Computed values

Task: estimate the PBEsol+DMFT result for SrLaFeSnO6 in Pc (remark: not the ground state).
Answer: maximum PM-phase persistent d-shell moment 4.699 μB and highest instantaneous on-site magnetic moment of the d electrons 4.727 μB

Q: What does PBEsol+DMFT give for a neutral vacancy on the F sublattice (site 2 of 3) in AgRhF₅ in C2/c (calculated in a cell of 28 atoms)?
A: The maximum PM-phase persistent d-shell moment is 0.037 μB and the highest instantaneous on-site magnetic moment of the d electrons is 0.885 μB.